| Crystal | Method | Valence band lineup (CuAlTe2 measured from AlSb) [eV] |
|---|---|---|
| CuAlTe2(110) (I-42d)/AlSb(110) (F-43m) heterointerface | r²SCAN+rVV10 with HSE06 band edges | -0.28 |